bare amorphous HfO2, Mo(CO)6 adsorbed, 1.19 nm² cell by r²SCAN+rVV10 (remark: one patch of a glass that a learned potential made) → non-dissociative adsorption energy (negative if bound) -1.18 eV